DFT results

amorphous InGaZnO4, O atom (neighbours Zn at 2.02 Å (which has 4 O), In at 2.11 Å (5 O), In at 2.12 Å (5 O), In at 2.27 Å (5 O); 2.54 Å from the defect) at an O vacancy (charge +2; the missing O was bonded to 3 In; nearest metals In at 2.1 Å, In at 2.2 Å, In at 2.2 Å, Zn at 3.0 Å and In at 3.2 Å) | DFT (r2SCAN) (remark: not checked against measurements; a learned potential made the glass; without the cell's charged background, about 0.2 eV higher per unit of positive charge; with the core hole its sign may differ) | O 1s binding energy shift in the initial-state approximation, relative to the O mean in the pristine film: 0.55 eV | defect-induced initial-state shift in the O 1s binding energy of the same atom: 0.45 eV